Simulation summary

Formula & Symmetry & System & Theory & Remark & Result & observed \\
\hline
NaMg2InTe4 & I-42m & (101) surface & r2SCAN+rVV10 & - & surface energy 0.4 J/m² & - \\
ReCuO$_4$ & Pnma, no. 62 & - & r2SCAN & - & density 6.25 g/cm³; energy above competing phases 9 meV/atom; cohesive energy 5.23 eV/atom & ReCuO4 (phase not stated): density = 5.7 g/cm³ \\
Cs2Ni3C14Te4 & P6/m & - & HSE06 & - & calculated band gap 0.0 eV & - \\
In$_{15}$HgO$_{24}$ & P1, no. 1 & - & r2SCAN & the magnetic order is undecided & largest atomic moment 0.22 μB; magnetisation 0.02 T; lead of parallel spins over the best other order 0.0 meV per magnetic atom & - \\